Compound	Symmetry	Method	Remark	Top optical phonon [cm⁻¹]
CsRb2PO4	I-42m	PBEsol	without LO-TO splitting	951
LuSiO	R-3m	HSE06	without LO-TO splitting	475
sodium bismuth niobium selenide NaBi$_2$NbSe$_6$	No. 12	SevenNet-l3i5 (machine-learned potential)	without LO-TO splitting	310
TiCo5Ge4	P4/mmm	PET-OMat-S (machine-learned potential)	without LO-TO splitting	251
scandium indium sulfide ScInS$_2$	No. 164	PET-MAD-S 1.6 (machine-learned potential)	without LO-TO splitting	311
CoPtNi$_2$Al$_4$ intermetallic	No. 99	PBEsol	without LO-TO splitting	386
C$_3$H$_6$N$_6$O$_5$	No. 14	rVV10	without LO-TO splitting	3483
LaNi2TaO6	R3	PBEsol	without LO-TO splitting	689
Nb3TiSi2Sn2	P3m1	PET-OMAD-S (machine-learned potential)	without LO-TO splitting	436
SrBi2S4	Cmcm	MACE-MPA-0+D3(BJ) (machine-learned potential)	without LO-TO splitting	321
AgSn$_4$ intermetallic	No. 68	SevenNet-l3i5 (machine-learned potential)	without LO-TO splitting	130
MgPb3Se4	P-43m	r2SCAN	without LO-TO splitting	232